First-principles data

## a regular Si-Si bond near the interface of Si4O5N2 on Si(001), 1.0 Å into the Si from interface 1, total charge 0, reaction: Si-Si + NH3 → Si-NH2 + H-Si
r2SCAN+rVV10 results
remark: one path at one site in one model; not checked against measurements
initial-state energy on the reaction path, measured from the bare neutral site and isolated NH<sub>3</sub>: -0.50 eV
relative energy of the transition state (zero: separated neutral site and NH<sub>3</sub> gas molecule): 1.86 eV
E<sub>FS</sub> − E(site⁰) − E(NH<sub>3</sub>, gas): 0.22 eV

## O vacancy near the SiO<sub>2</sub>/Si(001) interface (model 2), 1.4 Å into the Si from interface 1, total charge 0, reaction: Si-Si + NH3 → Si-NH2 + H-Si
HSE06 results
remark: one path at one site in one model; the bonds that change differ from those named; may include a change elsewhere in the stack; not checked against measurements
initial-state energy on the reaction path, measured from the bare neutral site and isolated NH<sub>3</sub>: 0.09 eV
relative energy of the transition state (zero: separated neutral site and NH<sub>3</sub> gas molecule): 1.40 eV
E<sub>FS</sub> − E(site⁰) − E(NH<sub>3</sub>, gas): 0.56 eV

## a regular In-O bond near the interface of amorphous SiO2 on amorphous InGaZnO4 (model 2), 0.4 Å into the amorphous SiO2 from interface 1, total charge 0, reaction: In-O + NH3 → In-NH2 + H-O
HSE06 results
remark: one path at one site in one model; the bonds that change differ from those named; may include a change elsewhere in the stack; not checked against measurements
initial-state energy on the reaction path, measured from the bare neutral site and isolated NH<sub>3</sub>: -0.34 eV
relative energy of the transition state (zero: separated neutral site and NH<sub>3</sub> gas molecule): 2.63 eV
E<sub>FS</sub> − E(site⁰) − E(NH<sub>3</sub>, gas): 2.48 eV